Simulation summary

According to ωB97M-V//ωB97X-D3(BJ), the reactant complex of the gas-phase reaction HfCp2Cl2 + Si(OH)3(Si(OH)3) → Hf(Si(OH)3)Cp2Cl + SiCl(OH)3 (singlet; second reactant: a molecular model of an oxygen vacancy, which is an Si-Si bond; surface modeled: silica) (remark: not checked against measurements) has an enthalpy at 298 K relative to the separated reactants of -46.3 kJ/mol. According to optB88-vdW//rev-vdW-DF2, the reaction Al(CH3)2(Cp)* → Al(CH3)2* + (Cp)* on Al/Ir-terminated IrAl(110) (remark: the same calculation in rev-vdW-DF2 missed its lab check) has an activation barrier from the adsorbed reactant of 0.49 eV and an energy of the transition state relative to the gas-phase reactant of -2.26 eV. At the hybrid DFT (HSE06) level, the C_N defect in AlN (charge +2, spin 1/2, about Cs symmetry, nucleus: N with 1 C at 1.59 Å and 3 Al at 1.81 to 2.01 Å, 1.59 Å from the atom with the most spin) (remark: this charge is never the stable one; the ground state is unsure) shows a net p spin on the atom (in its PAW sphere) of 0.057 electrons. At the transition-state theory on optB88-vdW//r²SCAN+rVV10 (no better than guessing on published processes) level, the initial uptake of HfI4 with no inhibitor on clean Cu(111) compared with amorphous TiO2 with an OH density of 4.1 nm⁻² (10 Pa precursor partial pressure) (remark: r2SCAN+rVV10 missed its lab check on sticking probabilities; first steps on ideal surfaces, not a film's selectivity; one patch of a glass that a learned potential made; this approach missed its lab check on selectivity; uptake on Cu(111) may be too high; uptake on TiO2 may be too high) shows a log10 of the uptake rate on Cu(111) over that on TiO2 (150 °C) of 0.0, a log10 of the uptake rate on Cu(111) over that on TiO2 (250 °C) of 0.0 and a log10 of the uptake rate on Cu(111) over that on TiO2 (350 °C) of -0.8. At the r²SCAN on r²SCAN+rVV10 geometries level, the reaction Hf-O + H2O → Hf-OH + H-O of one molecule with one Hf-O bond in a-Hf2Si2O5N2 (for one 1.96 Å Hf–O bond selected for low product energy, attacked Hf coordinated by 6 O, leaving O by 2 Hf, Hf–O–Hf angle 147°) (remark: barely checked against measurements; a learned potential made the glass; other bonds change too; probably about 0.2 eV too low, to judge by coupled cluster on molecules; the search is unsure in glasses with a metal; the attacked bond doesn't fully break) shows a transition-state energy (relative to the free gas and the empty glass) of -0.47 eV and an activation barrier (from the molecule's lowest state beside the bond) of 1.08 eV. At the transition-state theory on r²SCAN+rVV10 (no better than guessing on published processes) level, the initial uptake of bis(cyclopentadienyl)dimethylhafnium with no inhibitor on clean Ru(0001) compared with amorphous HfO2 with an OH density of 6.7 nm⁻² (10 Pa precursor partial pressure) (remark: this method missed its lab check on sticking probabilities; first steps on ideal surfaces, not a film's selectivity; one patch of a glass that a learned potential made; this approach missed its lab check on selectivity; uptake on Ru(0001) may be too high) shows a log10 of the uptake rate on Ru(0001) over that on HfO2 (150 °C) of 1.8, a log10 of the uptake rate on Ru(0001) over that on HfO2 (250 °C) of 2.7 and a log10 of the uptake rate on Ru(0001) over that on HfO2 (350 °C) of 3.3. According to rev-vdW-DF2//r²SCAN+rVV10, the removal of one surface atom as SCl2(g) on monolayer MoS2, after replacing 2.9 S per nm² by Cl (1.40 nm² cell) (remark: not checked against measurements; an upper bound) has a removal energy (at the easiest site found, with any ligands taken from the surface) of 5.95 eV. According to r²SCAN on r²SCAN+rVV10 geometries, a Cl atom (bonded to 3 F, and to N of the surface) of intact adsorbed ClF3 on amorphous Si3N4 surface with 4.3 NH2 and 4.3 NH groups per nm² (at a coverage of 0.86/nm²) (remark: one small patch, and a learned potential made the glass; the surface is metastable, as it has a lower form; at best metastable, as a reacted form is lower; less sure, as electrons probably drifted into a level that the hole pulls down) has a Bader charge of Cl (with the core hole, counting its charge) of 1.01 e and an adsorbate's gain of Bader electrons with the core hole (which overstates the charge transfer) of 0.65. At the HSE06-D3(BJ)//r²SCAN+rVV10 level, the reaction O-AlMe2* + O3 → O-AlMe(OOOMe)* (oxidant's insertion; following O-H* + AlMe3 → O-AlMe2* + CH4; the grafted Al is bonded to one O and one OH of the surface) on α-phase Al2O3(0001) surface after hydroxylation, with an areal density of bridging OH of 15.3 nm⁻² (1.37 nm² slab cell) (remark: not checked against measurements; a barrierless path may exist; a lower path may exist; a spin crossing wasn't calculated; its electronic state is in doubt; one determinant describes ozone poorly) shows a transition-state energy (relative to the separated reactants) of -1.00 eV and a reverse barrier of 2.49 eV. According to DFT-PBEsol, the asymmetric 43.1° grain boundary (3 -15 5)/(13 -9 3) (Σ37) in fluorite NiSi2 (remark: not checked against measurements) has a grain boundary energy of 0.96 J/m². According to r²SCAN+rVV10, the band of the bend of OH bonded to Si (mixed with the motion of the slab's own bonds; Si-O stretch of OH bonded to Si; 2 modes per cell) at the reacting site before the step O-H* + InMe3 → O-InMe2* + CH4 on α-cristobalite SiO2(101) slab bearing 4.9 single silanols (≡Si-OH) per square nanometer of surface (lateral cell size 1.6 nm²) (remark: not checked against measurements) has an infrared intensity (per cell, field normal to the surface) of 2.3 km/mol. According to DFT (r2SCAN), an O atom (bonded to 1 Ga and 3 Zn at 1.87 to 2.04 Å) in amorphous phase of In-Ga-Zn-O with 1:1:4 cation stoichiometry (quenched sample no. 1, free of defects) (remark: such values missed their lab check; a learned potential made the glass; the sign means little, as η is near 1) has a quadrupole coupling C_Q of ¹⁷O of 1.61 MHz and a field-gradient asymmetry η of 0.90. At the DFT (r2SCAN) level, a Ga atom (bonded to 4 O at 1.82 to 1.88 Å) in amorphous phase of In-Ga-Zn-O with 2:1:1 cation stoichiometry (quenched sample no. 3, free of defects) (remark: such values missed their lab check; a learned potential made the glass) shows a quadrupole coupling C_Q of ⁷¹Ga of 17.9 MHz and a field-gradient asymmetry η of 0.37. At the r²SCAN-D4//PBE0-D3(BJ) level, the gas-phase reaction Al(iPr-amd)Cl2 → Al(CH3)Cl2 + CH3CH(CH3)NCNCH(CH3)CH3 (iPr-amd: N,N'-diisopropylacetamidinate) (remark: not checked against measurements) shows a reaction enthalpy at 298 K of 276.4 kJ/mol. At the PBE0-D3(BJ)/SMD//B3LYP-D4 level, the aqueous oxidation of the Si-Si bond of SiH3-SiH3 (a cluster model of silicon) by H2O2 with HCl (3 further explicit waters, etchant at 1 mol/L, its parts already together, an alternative to the lowest path found, multistep oxidation) (remark: this method missed its lab check) shows a Gibbs energy barrier at 25 °C (largest rise from the reactants or any minimum reached first) of 145.2 kJ/mol. At the hybrid DFT (HSE06) level, the (Se_Si–V_Si) defect complex in Si (charge -1, spin 1/2, about Cs symmetry, nucleus: Si with 4 Si at 2.36 Å, 4.05 Å from the atom with the most spin, mean of 2 alike) (remark: sensitive to the k-mesh) shows a net spin on the atom (in its Voronoi cell) of 0.017 electrons, a net s spin on the atom (in its PAW sphere) of 0.002 electrons and a net p spin on the atom (in its PAW sphere) of 0.006 electrons. At the DFT (r2SCAN) level, the (V_Sc–H_i) defect complex in bixbyite Sc2O3 (charge -2, on the Sc site with 6 O at 2.08 to 2.16 Å, atom: O with 1 H at 0.99 Å and 3 Sc at 2.17 to 2.23 Å, 1.0 Å from the defect) shows a Bader charge of O (ground state) of -1.42 e and a change in the Bader charge of O (from the perfect crystal) of -0.04 e. At the DFT-PBEsol level, perovskite SrTiO3 with 1 La for Sr and 1 Al for Ti in 4 formula units (lowest arrangement found, (001) film at -2% biaxial strain, space group P2, pseudocubic axes a ≤ b, single domain at 0 K and fixed strain) (remark: the same calculation in r2SCAN+rVV10 missed its lab check; for one orientation of the dopants; omits the quantum motion that keeps real SrTiO3 non-polar) shows a permittivity between fields of ±1 MV/cm (normal to the film) of 85.3, a polarization induced by 1 MV/cm (normal to the film, in the stiffer sense) of 7.33 μC/cm² and an energy density stored at 1 MV/cm (normal to the film, in the stiffer sense) of 3.47 J/cm³. According to PBE0-D3(BJ)//ωB97X-D3(BJ), the gas-phase dissociative ionization e⁻ + Ti(OiPr)2 → Ti(OiPr)⁺ + OiPr + 2 e⁻ (remark: not checked against measurements) has a thermochemical threshold energy at 0 K of 10.81 eV. At the r²SCAN on r²SCAN+rVV10 geometries level, tantalum-doped 2H-WS2 (P63/mmc) at a doping level of 7.7×10²⁰ atoms/cm³ (4.17% W-site substitution) (bulk layered structure, periodically repeated neutral impurities, r2SCAN+rVV10 lattice of the pure host, spin-orbit coupling not included) (remark: not checked against measurements) shows a calculated band gap of the undoped host of 1.149 eV. According to r²SCAN+rVV10 on rescaled rev-vdW-DF2 geometries, silicon in-diffusion at Ta(110) (1.6 Si atoms/nm², from its most stable site on the surface to that 2.15 to 4.3 Å deep) (remark: not checked against measurements; the saddle leads to a state with a displaced host atom) has an overall barrier (without zero-point energy) of 4.30 eV. At the HSE06-D3(BJ)//r²SCAN+rVV10 level, the etch reaction ZnCl2(s) + pyridine(g) → ZnCl2(py)(g) (py = pyridine) of ZnCl2 in its bulk form (Pna21) (remark: only r2SCAN+rVV10 has a lab check's verdict) shows an overall reaction energy per atom removed of 0.47 eV. At the ωB97M-V/C-PCM//B3LYP-D4 level, the conversion of SiH(NH2)2(SiH3) and H2O to SiH(OH)(NH2)2 and SiH4 in an aqueous medium (1 mol dm⁻³ in pure water, undissociated forms, no explicit solvent) (remark: checked against only a few measurements) shows a Gibbs energy of reaction at 25 °C of -129.6 kJ/mol. At the optB88-vdW//rev-vdW-DF2 level, the reaction CNC(CH2)NC* → CH2CNC* + CN* on Rh(111) (remark: not checked against measurements) shows a reaction energy (each species adsorbed separately) of 0.61 eV. At the hybrid DFT (HSE06) level, the Au_Si defect in 4H-SiC (ground-state configuration in each charge state) (remark: not checked against measurements) shows a transition level above valence band (+1/0) of 0.56 eV, a pressure coefficient of the transition level's height above the valence band (+1/0) of 5 meV/GPa and a pressure coefficient of the transition level's depth below the conduction band (+1/0) of -2 meV/GPa. At the hybrid DFT (HSE06) level, the Ag_i defect in bixbyite In2O3 (#206) shows a distance from the Ag atom to its nearest neighbour, O (charge +3) of 2.20 Å, a distance from the Ag atom to its nearest neighbour, O (charge +2) of 2.21 Å and a distance from the Ag atom to its nearest neighbour, O (charge +1) of 2.38 Å. At the optB88-vdW//rev-vdW-DF2 level, the reaction Ti(cyclo[CCHCHCHCH])(Cp)* → Ti(Cp)* + cyclo[CCHCHCHCH]* on Al-terminated Al3Ti(110) (remark: this method puts whole depositions too far uphill) shows a reaction energy (each species adsorbed separately) of 0.34 eV. At the RPBE//r²SCAN+rVV10 level, the etch reaction GaF3(s) + CH4(g) → GaF2(CH3)(g) + HF(g) of GaF3 in its bulk form (R-3c) (remark: only r2SCAN+rVV10 has a lab check's verdict) shows an overall reaction energy per atom removed of 1.63 eV. According to PBE0-D3(BJ) on r²SCAN+rVV10 geometries, the reaction Si-CH3 + H2O → Si-OH + CH4 of one molecule with one Si-CH3 bond in amorphous organosilicate dielectric (SiCOH) containing one -CH3 group per silicon atom (simulated as Si22C22O33H66) (one site picked for a low-lying TS, d(Si–C) = 1.85 Å, attacked Si bound to 2 O + 2 C, leaving C to 3 H + 1 Si, ∠Si–C–X = 111°, 111°, 113°) (remark: barely checked against measurements; the glass is a bond-switching model; probably about 0.2 eV too low, to judge by coupled cluster on molecules) has a transition-state energy (relative to the free gas and the empty glass) of 1.74 eV and an activation barrier (from the molecule's lowest state beside the bond) of 2.15 eV. At the r²SCAN+rVV10 level, the reaction Si-O + H2 → Si-H + H-O of one molecule with one Si-O bond in a-HfSiO4 (attack at Si with 4 O nearest neighbors, breaking a typical 1.65 Å bond to O, which has 1 Si and 2 Hf neighbors and bond angles of 95° and 127° with that bond) (remark: not checked against measurements; a learned potential made the glass; the search is unsure in glasses with a metal) shows an energy of the molecule beside the bond before it reacts (relative to the free gas and the empty glass) of -0.08 eV. According to LC-ωPBE-D3(BJ)/SMD//B3LYP-D4, Ge–Si bond oxidation by peracetic acid in water (GeF3–SiH3 cluster model of SiGe) (stepwise oxidative pathway, 1 M etchant, 3 added explicit waters) (remark: this method missed its lab check) has a Gibbs energy of the reactant complex relative to the separated reactants (25 °C) of 23.2 kJ/mol, a Gibbs energy of the first transition state relative to the separated reactants (Si-O forms, Ge-Si breaks and H transfer, 25 °C) of 33.1 kJ/mol, a Gibbs energy of the intermediate relative to the separated reactants (with the bond broken and nothing in its place, 25 °C) of -30.1 kJ/mol, a Gibbs energy of the second transition state relative to the separated reactants (2 Ge-O bonds form, O-O breaks and 2 H transfers, 25 °C) of 57.3 kJ/mol and a Gibbs energy of the product complex relative to the separated reactants (25 °C) of -455.7 kJ/mol. According to B2GP-PLYP-D3(BJ)//ωB97X-D3(BJ), the gas-phase ion-pair formation e⁻ + MeCH=NH → CH3CNH⁺ + H⁻ + e⁻ (parent molecule: ethanimine) (remark: not checked against measurements) has a thermochemical threshold energy at 0 K of 9.60 eV.